First-principles data

With HSE06, we obtain for Pb on Ga's site in wurtzite GaN (P63mc) (charge 0, spin 1/2, about C3v symmetry, nucleus: Ga with 4 N at 1.93 to 1.95 Å, 6.78 Å from the atom with the most spin, mean of 6 alike) a quadrupole coupling eQVzz/h of ⁶⁹Ga of 3.84 MHz, a field-gradient asymmetry η of 0.34 and a net spin on the atom (in its Voronoi cell) of 0.001 electrons.